compound & space group & case & method & remark & average Poisson strain [%] \\
\hline
ordered Hf$_{0.5}$Zr$_{0.5}$SiO$_{4}$ & No. 82 & uniaxially strained by +2% along [001] & PBEsol & - & -0.463 \\
ordered Ga$_{0.75}$Al$_{0.25}$As & No. 156 & uniaxially strained by -0.75% along [0001] & PBEsol & - & 0.142 \\
intermetallic EuCo$_{2}$Al$_{9}$ & No. 191 & uniaxially strained by +3% along [1-100] & PBE & - & -0.733 \\
Ta2Nb2C3Si & R3m & -1.5% uniaxial strain along [0001] & LDA & - & 0.467 \\
SnSSe & No. 156 & uniaxially strained by +1.2% along [1-100] & PBE+D3(BJ) & - & -0.372 \\
VSi$_{5}$C$_{6}$ & No. 115 & uniaxially strained by +1.5% along [001] & PBEsol & - & -0.419 \\
FeF$_{2}$ (iron difluoride) & No. 136 & uniaxially strained by -1% along [110] & PBEsol & not the ground state & 0.397 \\
AlSn & P-6m2 & -1.5% uniaxial strain along [0001] & PBE & - & 0.378 \\
Na6SbBi & P-6m2 & -0.5% uniaxial strain along [1-100] & PBE & - & 0.113 \\
ordered Mg$_{0.4}$Zn$_{0.6}$O & No. 160 & uniaxially strained by -2% along [0001] & PBE & - & 0.552 \\
InGaPSb & R3m & +1.5% uniaxial strain along [0001] & PBEsol & - & -0.431 \\
AlN (aluminium nitride) & - & uniaxially strained by -1% along [0001] & PBE & - & 0.202 \\